DFT results

compound	symmetry	system	theory	remark	result
GaPd2Ba	R-3m	(0001) plane strained biaxially by -1.5%	PBEsol+DMFT	-	largest long-lived d-shell local moment in the paramagnetic state 0.004 μ_B; highest instantaneous on-site magnetic moment of the d electrons 0.604 μ_B; quasiparticle mass enhancement 1.006
Co6TaHf2Sc3	Cmmm	constrained to the Sc3Hf2TaIr6 lattice	PBEsol+DMFT	-	largest long-lived d-shell local moment in the paramagnetic state 0.452 μ_B; highest instantaneous on-site magnetic moment of the d electrons 1.499 μ_B; quasiparticle mass enhancement 1.673
VSiP	P4/nmm	-	PBEsol+DMFT	-	largest long-lived d-shell local moment in the paramagnetic state 0.047 μ_B; highest instantaneous on-site magnetic moment of the d electrons 1.787 μ_B; quasiparticle mass enhancement 1.161
Y3Fe5O12	Ia-3d	-	PBEsol+DMFT	-	largest long-lived d-shell local moment in the paramagnetic state 4.722 μ_B; highest instantaneous on-site magnetic moment of the d electrons 4.747 μ_B
NiPt2Fe3	P3m1	-	PBEsol+DMFT	-	largest long-lived d-shell local moment in the paramagnetic state 2.630 μ_B; highest instantaneous on-site magnetic moment of the d electrons 2.827 μ_B
CrB-type VB	-	-	PBEsol+DMFT	-	largest long-lived d-shell local moment in the paramagnetic state 0.073 μ_B; highest instantaneous on-site magnetic moment of the d electrons 1.765 μ_B; quasiparticle mass enhancement 1.179
fcc Mo	-	-	PBEsol+DMFT	-	largest long-lived d-shell local moment in the paramagnetic state 0.099 μ_B; highest instantaneous on-site magnetic moment of the d electrons 1.769 μ_B; quasiparticle mass enhancement 1.125
Co4CrHf5	P4/mmm	-	PBEsol+DMFT	-	largest long-lived d-shell local moment in the paramagnetic state 1.664 μ_B; highest instantaneous on-site magnetic moment of the d electrons 2.535 μ_B; quasiparticle mass enhancement 2.066
AlFeRuRe	F-43m	-	PBEsol+DMFT	-	largest long-lived d-shell local moment in the paramagnetic state 1.516 μ_B; highest instantaneous on-site magnetic moment of the d electrons 2.121 μ_B
Pt6IrMn	I4/mmm	-	PBEsol+DMFT	-	largest long-lived d-shell local moment in the paramagnetic state 4.200 μ_B; highest instantaneous on-site magnetic moment of the d electrons 4.278 μ_B
Mn12Sn5	R32	on the lattice of Mn12Ge5	PBEsol+DMFT	-	largest long-lived d-shell local moment in the paramagnetic state 1.468 μ_B; highest instantaneous on-site magnetic moment of the d electrons 2.359 μ_B; quasiparticle mass enhancement 3.079
PbBi2FeO6	R3	R3-ordered, unlike-pair fraction 42%	PBEsol+DMFT	-	largest long-lived d-shell local moment in the paramagnetic state 4.284 μ_B; highest instantaneous on-site magnetic moment of the d electrons 4.375 μ_B
MoZrTi2S8	P2/m	constrained to the Ti2ZrMoSe8 lattice	PBEsol+DMFT	-	largest long-lived d-shell local moment in the paramagnetic state 1.338 μ_B; highest instantaneous on-site magnetic moment of the d electrons 2.161 μ_B; quasiparticle mass enhancement 2.144
C2H8CoN2O4Te2	P21/c	at 8 GPa	PBEsol+DMFT	-	largest long-lived d-shell local moment in the paramagnetic state 2.841 μ_B; highest instantaneous on-site magnetic moment of the d electrons 2.882 μ_B
Au5Mo	Cmmm	-	PBEsol+DMFT	not the ground state	largest long-lived d-shell local moment in the paramagnetic state 2.483 μ_B; highest instantaneous on-site magnetic moment of the d electrons 2.960 μ_B
Ti4O5	I4/m	+2% biaxial strain in the (001) plane, other dimensions held	PBEsol+DMFT	-	largest long-lived d-shell local moment in the paramagnetic state 0.193 μ_B; highest instantaneous on-site magnetic moment of the d electrons 1.438 μ_B; quasiparticle mass enhancement 1.398